Simulation summary

Compound, Symmetry, Method, Result
Zr₄InC₂, #166, r2SCAN meta-GGA, colour CIELAB (L*) 73; colour CIELAB (a*) 5; colour CIELAB (b*) 2; colour CIELAB (C*) 6
Ca₂HfVO₆, #14, r2SCAN+U, electron mass (along b) 0.75 m_e; electron mass (along a) 1.1 m_e